Computed values

4H-SiC (P63mc), Zn_Si defect, 4H polytype, charge 0, spin 1, on the hexagonal site of Si, about Cs symmetry, nucleus: C with 4 Si at 1.89 to 1.90 Å, 5.43 Å from the atom with the most spin, mean of 2 alike by HSE06 → principal ¹³C hyperfine coupling constant of smallest magnitude 0.67 MHz, intermediate-magnitude principal value of the ¹³C hyperfine tensor 0.78 MHz, ¹³C hyperfine tensor eigenvalue with the largest absolute value 13.4 MHz, core-polarization contribution to the ¹³C isotropic hyperfine coupling constant -4.74 MHz
diamond (C), Cl_C defect, charge -1, spin 1, about C2v symmetry, nucleus: C with 4 C at 1.53 to 1.55 Å, 2.33 Å from the atom with the most spin, mean of 4 alike by HSE06 → principal ¹³C hyperfine coupling constant of smallest magnitude 17.2 MHz, intermediate-magnitude principal value of the ¹³C hyperfine tensor 17.3 MHz, ¹³C hyperfine tensor eigenvalue with the largest absolute value 21.6 MHz, core-polarization contribution to the ¹³C isotropic hyperfine coupling constant -0.91 MHz